Simulation summary

r2SCAN+rVV10//rev-vdW-DF2 run on O2 adsorbed on Ir(111) precovered with 2.5 Me-amd per nm², 1.61 nm² cell, Me-amd: N,N'-dimethylacetamidinate (remark: the same calculation in rev-vdW-DF2 missed its lab check on clean surfaces; an adsorbed state may be short-lived; the clean surface's cell may differ in width) finished: E_ads − E_ads(clean surface), positive if weaker = -0.32 eV
rev-vdW-DF2 run on CH₃CH₂I on Cp-precovered Rh(111) (1.9 Cp/nm²), A = 1.57 nm² (remark: this method missed its lab check on clean surfaces; the clean surface's cell may differ in width) finished: E_ads − E_ads(clean surface), positive if weaker = 0.21 eV
r2SCAN+rVV10//rev-vdW-DF2 run on MoH2Cp2 adsorbed on Mo(110) precovered with 6.8 O per nm², 1.75 nm² cell (remark: the same calculation in rev-vdW-DF2 missed its lab check on clean surfaces; an adsorbate's ring lies on the surface, and has nearly left its metal; an adsorbed state may be short-lived; it may split as it lands) finished: E_ads − E_ads(clean surface), positive if weaker = 0.65 eV
rev-vdW-DF2 run on adsorbed CHOH on the ruthenium (0001) surface already bearing 1.9 methylcyclopentadienyl groups per square nanometer, A = 1.59 nm² (remark: this method missed its lab check on clean surfaces; an adsorbed state may be short-lived; the clean surface's cell may differ in width) finished: E_ads − E_ads(clean surface), positive if weaker = 0.07 eV